Simulation summary

Calculations on a freestanding (110)-oriented tetragonal HfO₂ (P42/nmc) thin film with a thickness of 6 cation layers (indexed on a 3.6 × 3.6 × 5.2 Å cell, in-plane lattice relaxed, with areas as cut, bare, held to its symmetry) with one-shot HSE06 on r²SCAN+rVV10 orbitals and geometries (remark: not checked against measurements; keeps its phase only while its symmetry is held; the k-mesh can miss a band edge) yield a bulk-referenced electron affinity (average of the two surfaces) of 2.77 eV.

Calculations on a free-standing (101) film of 8 cation layers cut from polar orthorhombic (Pca21) ZrO2 (polar axis c, at +1.5% biaxial strain, bare) with HSE06 on r²SCAN+rVV10 geometries (remark: not checked against measurements; it may have no barrier to the lower form; only metastable; the k-mesh can miss a band edge) yield an electron affinity from the bulk CBM at the positive polar surface of 1.05 eV and a χ (bulk CBM, P⁻ surface) of 2.42 eV.

Calculations on an unsupported 8-cation-layer (101) slab cleaved from ferroelectric o-Hf₀.₅Zr₀.₅O₂ (Pca21) (polar axis c, Hf and Zr in alternate planes, with 1 × (O replaced by N on the positive face and O replaced by F on the negative face) per 37 Å² cell) with one-shot HSE06 on r²SCAN+rVV10 orbitals and geometries (remark: not checked against measurements; the k-mesh can miss a band edge) yield an electron affinity from the bulk CBM at the positive polar surface of 1.84 eV and a χ (bulk CBM, P⁻ surface) of 2.46 eV.